Calculated properties

the reaction iPr-dad* → CH3CH(CH2)NCHCHNCH(CH3)CH3* + H* on Al-terminated NiAl(100), iPr-dad: 1,4-diisopropyl-1,4-diazabutadiene
functional: harmonic transition-state theory on r2SCAN+rVV10//rev-vdW-DF2
remark: the same calculation in rev-vdW-DF2 missed its lab check on barriers
log10 kf(200 °C) in s⁻¹: -0.1
log10 kf(300 °C) in s⁻¹: 2.1
log10 kf(400 °C) in s⁻¹: 3.7
common logarithm of the rate constant of the back reaction in s⁻¹ per site, at 300 °C and unit coverages: -4.2
common logarithm of the reaction probability per molecule striking the surface from the gas at 300 °C: 0.0

adatom of molybdenum on the C2/m Al₈Mo₃(201) surface with aluminum as the topmost layer, ideal cut, cell with β = 101°
functional: RPBE
remark: the same calculation in r2SCAN missed its lab check on pure metals' adatoms; its lowest form is Mo on Al's site plus Al adatom; a lower path may exist; may not be converged with the cell's size; uses lower magnetic states in which it wasn't relaxed; another, rearranged cut of this plane is lower; this ideal face wouldn't be stable in equilibrium
migration barrier along [01̄0]: 0.89 eV
diffusion activation energy Q = E_f + Em along [01̄0], stoichiometric crystal at 300 °C: 1.42 eV
migration barrier along [01̄0] relative to the lowest metastable state on the path: 0.58 eV
migration energy Em for motion across [01̄0]: 3.16 eV
total activation energy of diffusion (E_form + E_mig), direction perpendicular to [01̄0], stoichiometric crystal at 300 °C: 3.68 eV
relative saddle energy (path ⊥ [01̄0], unreconstructed defect taken as zero): 1.99 eV

Al(CH₃)F₂ adsorbate on D0₂₃-type ZrAl₃(110), Al termination
functional: r2SCAN+rVV10//rev-vdW-DF2
remark: the same calculation in rev-vdW-DF2 missed its lab check
chemisorption or physisorption energy (negative if bound): -2.26 eV
formation energy (reference phases: Al(s), CH₄(g), HF(g), H₂(g)): -4.29 eV

reaction Ti(N(CH3)2)2Cl2(g) + 1/2 [AlCl3]2(g) + 5/2 H2(g) → TiAl(s) + HN(CH3)2(g) + CH3NCH2(g) + 5 HCl(g)
functional: CCSD(T) with measured sublimation enthalpies and rev-vdW-DF2's formation energy of the solid
enthalpy of reaction at 298 K: 7.59 eV

BH₃* → BH₂* + H* on Mo(321) precovered with 10.8 F/nm², in-plane cell area 1.11 nm²
functional: harmonic transition-state theory on RPBE//rev-vdW-DF2
remark: the layer rearranges into a higher form than its reference, and a lower one may exist
log10 kf(200 °C) in s⁻¹: 11.1
log10 kf(300 °C) in s⁻¹: 11.4
log10 kf(400 °C) in s⁻¹: 11.7

dissociation of adsorbed Si₃H₈ into adsorbed SiH₃SiHSiH₃ and H on CO-precovered Co/Si-terminated CoSi(100) (3.4 CO/nm²), in-plane cell area 1.17 nm²
functional: harmonic transition-state theory on RPBE//rev-vdW-DF2
remark: it may split as it lands; the barrier may be too low, as DFT didn't follow the whole path
log10 kf(200 °C) in s⁻¹: 13.0
log10 kf(300 °C) in s⁻¹: 13.1
log10 kf(400 °C) in s⁻¹: 13.1

TiSi₂ in Cmcm, interstitial He diffusion, at the highest-energy transition state for diffusion along [001], He coordinated by 2 Ti and 4 Si
functional: r²SCAN
remark: rough, from a coarse k-mesh
V_rel: 9.9 Å^3

surface reaction SiH₃CH₃_ad → SiH₂CH₃_ad + H_ad on Si-terminated CoSi₂(111) in the presence of 5.4 coadsorbed Co per nm², in-plane cell area 1.12 nm²
functional: harmonic transition-state theory on r2SCAN+rVV10//rev-vdW-DF2
remark: the same calculation in rev-vdW-DF2 missed its lab check on clean surfaces' barriers; the saddle has no imaginary mode on a rigid slab; may include the slab's own magnetism
common logarithm of the reaction probability per molecule striking the surface from the gas at 300 °C: 0.0

wurtzite AlN with Y on 33.3% of the cation sites, (0001) film at 0% biaxial strain, one quasi-random Al32Y16N48 cell, uniform polarization reversal through the layered hexagonal structure
functional: r²SCAN
remark: the same calculation in r2SCAN+rVV10 missed its lab check; real films switch at far lower fields
ideal coercive field from the steepest point of the switching energy profile, forward: 30.5 MV/cm
backward intrinsic coercive field (maximum-slope estimate from the switching path): 31.0 MV/cm

W₂N in I4₁/amd, interstitial Si diffusion
functional: RPBE on r2SCAN geometries
remark: not checked against measurements; the host's order may not be its lowest; a lower, disordered structure isn't counted
in-plane migration barrier, (001) plane: 1.80 eV
Em (3D): 2.45 eV
highest saddle-point energy along the Si diffusion path relative to bulk Si: 5.74 eV

ZnSe in F4̄3m, In_Zn at the Zn core of the 30° Shockley partial dislocation, Burgers vector 1/6⟨112⟩, line along ⟨110⟩, glide plane (111), core structure: glide set, unreconstructed, one defect per 16.0 Å of line
functional: HSE06 on r2SCAN geometries
remark: the same calculation in r2SCAN missed its lab check in Si; only the best place tried, as it's hardly bound or is repelled; includes the potential of a charged line, which depends on the cell
Eb to the dislocation (Eb > 0 attractive), EF at midgap, q_core = -1, q_bulk = +1: -0.24 eV

clean InP(110) slab, etch step *InF + HF(g) → *InF-F + H (on 1 P), where F is shared with In (HF splitting its H-F bond; once the site has reacted with 1 HF), surface area of 1.47 nm² per cell
functional: rev-vdW-DF2//r2SCAN+rVV10
remark: not checked against measurements
pre-reaction adsorption energy, negative for a bound state: -1.06 eV
ΔE from the separated reactants to the product: -0.67 eV

amorphous gallium-zinc oxide (2:1 Ga:Zn), O atom (bonded to 2 Ga and 1 Zn; 3.72 Å from the defect) at interstitial H (charge -1; as a hydroxyl; nearest metals Ga at 2.4 Å, Ga at 2.4 Å, Ga at 2.6 Å, Ga at 2.9 Å and Ga at 3.0 Å)
functional: HSE06 on r2SCAN geometries
remark: such values missed their lab check; a learned potential made the glass; metals trap two of the electrons; includes a lasting rearrangement of the glass
¹⁷O QCC (C_Q): 5.96 MHz

sphalerite ZnTe, zinc–tellurium divacancy, lowest-energy structure taken separately for each charge
functional: HSE
remark: not checked against measurements
ε(0/-2) − E_VBM at ΔV/V = -1.5% (hydrostatic): 1.589 eV
ε(0/-2) − E_VBM at ΔV/V = +1.5% (hydrostatic): 1.744 eV
defect level (0/-2) above Ev with -2% biaxial strain in the (001) plane, in the energetically preferred orientation: 1.461 eV
defect level (0/-2) above Ev with +2% biaxial strain in the (001) plane, in the energetically preferred orientation: 1.643 eV
CTL (0/-2) from the valence band edge at -1% strain, [110] uniaxial loading, most favourable orientation: 1.575 eV
CTL (0/-2) from the valence band edge at +1% strain, [110] uniaxial loading, most favourable orientation: 1.662 eV

ordered Ga₀.₇₅Al₀.₂₅P in P4̄3m, Ir dopant on an Al site, ordered alloy, chemical potentials referenced to the elemental phases
functional: rev-vdW-DF2 with HSE06 band edges
remark: a lower state may be missing; not checked against measurements
formation energy with the Fermi level at midgap: 2.61 eV
preferred defect charge q with the electron chemical potential at mid-gap: 0.00 e

a 5-atom Fe cluster on bare TaC(100), lowest flat-lying form
functional: r2SCAN+rVV10
minimum Fe–Fe distance within the cluster: 2.41 Å
closest contact with a surface C atom: 1.87 Å
Bader charge transfer from the cluster to the support (positive when the cluster loses electrons): 0.65 e
total Hirshfeld spin moment of the cluster: 15.2 μ_B
E_adh (vs. isolated cluster at its as-adsorbed geometry, positive if bound): 11.74 eV

amorphous indium-gallium oxide (2:1 In:Ga), In atom (bonded to 6 O; 3.72 Å from the defect) at an O vacancy holding one H (charge +1; as H on metal; the missing O was bonded to 1 In and 2 Ga; nearest metals Ga at 1.9 Å, Ga at 2.5 Å, In at 2.6 Å, In at 2.9 Å and Ga at 3.6 Å)
functional: HSE06 on r2SCAN geometries
remark: such values missed their lab check, which had only other elements; a learned potential made the glass
¹¹⁵In quadrupolar coupling constant C_Q: 175 MHz

clean Ge(111)-2×2 with adatoms, reaction Si2Cl6(g) → SiCl3* + SiCl3* (dissociative adsorption; SiCl3 goes to the Ge rest atom and SiCl3 to the Ge adatom) at an adatom and the nearest rest atom (bare Ge and bare Ge), 1.66 nm² cell
functional: r2SCAN+rVV10
bond length d_Si–Ge in the reaction product (shorter of two new bonds): 2.38 Å
R_Si–Ge (product, longer of two bonds formed): 2.39 Å

added Fe atom in a-HfO₂, lowest-energy site per supercell, averaged over supercells
functional: PBEsol on r2SCAN geometries
remark: not checked against measurements; a learned potential made the glass; this method may prefer other sites
trap level Et − Ev (+2/+3): 1.34 eV
trap level Et − Ev (+1/+2): 2.39 eV

BN in F-43m, Si on B's site next to a vacancy of B, charge -1, spin 1/2, about Cs symmetry, nucleus: B with 4 N at 1.52 to 1.59 Å, 1.52 Å from the atom with the most spin
functional: HSE
remark: in a test radical the isotropic part was over 25% off the all-electron value
isotropic ¹¹B hyperfine coupling constant: -20.2 MHz
dipolar hyperfine coupling T of ¹¹B (A∥ = a_iso + 2T): 3.09 MHz

wurtzite GaN, complex of a Sn dopant on a Ga site and a Li dopant on a Ga site, charge -1, Cs symmetry, local vibrational mode: the 9th highest of 9, in a phonon gap
functional: r²SCAN
remark: its lab check passed, but had no case like this
harmonic isotope shift for ⁷Li → ⁶Li substitution at the defect Li site: 10.0 cm⁻¹
Δω_harm (¹⁴N → ¹⁵N at an N site 2.03 Å from the defect Li): -3.1 cm⁻¹

(001)-oriented NbP surface in I4₁md, NbAs prototype, asymmetric slab 17.2 Å thick, relaxed (1×1) cell, interplanar gap at the cut 1.91 Å, Nb and P terminations, outermost P site of the P-terminated surface
functional: r²SCAN
remark: r2SCAN probably overstates the clean faces' magnetism; the clean faces are a reconstruction, which may need heat to form
outward displacement from the ideal bulk position: -0.02 Å
in-plane displacement from the bulk position: 0.00 Å
QTAIM atomic charge: -0.96 e
nearest P–Nb separation: 2.533 Å

EtOH adsorbed on fluorinated monoclinic ZrO2(001), with 7.5 bridging F per nm², molecular adsorption, coverage 0.93 nm⁻²
functional: r2SCAN+rVV10
adsorption-induced deformation energy of the surface: 0.26 eV
adsorbate preparation energy: 0.04 eV
E_int between the deformed adsorbate and surface: -1.79 eV
nonlocal vdW term of the adsorption energy: -0.26 eV

gas-phase dissociation Se(NMe2)2⁺ → Se(NMe2) + NMe2⁺ (rearranged)
functional: ωB97M-V//ωB97X-D3(BJ)
remark: not checked against measurements
E_diss at 0 K: 0.28 eV